Calculated properties

LDA predicts that GeSi₂C₂ (space group No. 160) (+0.8% (0001) biaxial strain) has a computed bandgap of 0.00 eV.
PBE+SOC predicts that rock-salt BaS (space group No. 225) has a longitudinal wave velocity of the polycrystalline aggregate of 4.261 km s⁻¹, a shear sound speed (polycrystalline) of 2.439 km s⁻¹ and a Debye temperature derived from elastic moduli of 250.2 K.